Calculated properties

formula	case	method	remark	O 1s binding energy shift in the initial-state approximation, relative to the O mean in the pristine film [eV]	initial-state oxygen 1s core-electron binding energy minus that of the same atom without the defect [eV]
amorphous In-Ga-Zn oxide (In:Ga:Zn = 3:2:1)	O atom (bonded to 2 In, 1 Ga and 1 Zn; 3.77 Å from the defect) at an O vacancy holding two H (charge +2; as one H on metal and a hydroxyl; the missing O was bonded to 2 In and 1 Ga; nearest metals In at 2.0 Å, In at 2.1 Å, Ga at 2.8 Å, Ga at 3.0 Å and Ga at 3.4 Å)	r2SCAN	not checked against measurements; a learned potential made the glass; without the cell's charged background, about 0.2 eV higher per unit of positive charge; with the core hole its sign may differ	-0.18	-0.07